Calculated properties

Calculations on the breaking of the Sc-N bond in a cluster model of ScN, Sc(OH)$_2$(H$_2$O)-NHSc(OH)$_2$(H$_2$O), on reaction with HF in the aqueous phase (3 further explicit waters, etchant at 1 mol/L, a path on which the metal first binds the new group) with ωB97M-V/SMD//B3LYP-D4 (remark: this method missed its lab check; the change with temperature is unreliable; the metal has fewer neighbors than in many solids, so may react far more easily than its film; the metal may hold too few waters; ωB97M-V's barriers on metals are below measured ones; forms with a further bridge, which can be much lower, were left out) yield a Gibbs free energy barrier at 80 °C (largest rise from the reactants or any preceding minimum) of 61.7 kJ mol⁻¹ and a decadic logarithm of the Eyring–Polanyi rate per bond in s⁻¹ at 80 °C with etchant at 1 mol dm⁻³ of 3.7.

Calculations on the aqueous cleavage of the Si-Si bond of Si(SiH3)2(OH)-SiH3 (a cluster model of silicon) by NH3 (3 further explicit waters, etchant at 1 mol/L, associative path) with ωB97M-V/SMD//B3LYP-D4 (remark: this method missed its lab check; the change with temperature is unreliable; rough, as its top isn't a saddle) yield a Gibbs free energy barrier at 80 °C (largest rise from the reactants or any preceding minimum) of 128.4 kJ mol⁻¹ and a decadic logarithm of the Eyring–Polanyi rate per bond in s⁻¹ at 80 °C with etchant at 1 mol dm⁻³ of -6.1.